Q: What does r²SCAN+U give for Cs2SrPu2O7 (space group Aem2)?
A: The cesium electric field gradient (V_zz) is 4.50 ×10²¹ V/m², the quadrupole asymmetry parameter for cesium is 0.91, the modulus of the cesium nuclear quadrupole coupling e²Qq/h is 0.373 MHz, the Cs NQR frequency ν_NQR (highest line) is 0.073 MHz, the strontium electric field gradient (V_zz) is 5.18 ×10²¹ V/m² and the quadrupole asymmetry parameter for strontium is 0.26.

Q: What does DFT-r2SCAN give for Mo4GaGeC2 (space group P-6m2)?
A: The gallium electric field gradient (V_zz) is -12.8 ×10²¹ V/m², the quadrupole asymmetry parameter for gallium is 0.00, the modulus of the gallium nuclear quadrupole coupling e²Qq/h is 53.1 MHz, the Ga NQR frequency ν_NQR (highest line) is 26.5 MHz, the germanium electric field gradient (V_zz) is -14.6 ×10²¹ V/m² and the quadrupole asymmetry parameter for germanium is 0.00.

Q: What does DFT-r2SCAN give for tetragonal Mn5W2SiB2 (space group P4/mbm, No. 127)?
A: The tungsten electric field gradient (V_zz) is 21.2 ×10²¹ V/m², the quadrupole asymmetry parameter for tungsten is 0.50, the silicon electric field gradient (V_zz) is 0.56 ×10²¹ V/m², the quadrupole asymmetry parameter for silicon is 0.00, the boron electric field gradient (V_zz) is -0.35 ×10²¹ V/m² and the quadrupole asymmetry parameter for boron is 0.03.

Q: What does DFT-r2SCAN give for orthorhombic In2Pt3Pd3 (space group Pmmm, No. 47)?
A: The indium electric field gradient (V_zz) is -1.04 ×10²¹ V/m², the quadrupole asymmetry parameter for indium is 0.87, the modulus of the indium nuclear quadrupole coupling e²Qq/h is 19.5 MHz and the In NQR frequency ν_NQR (highest line) is 3.04 MHz.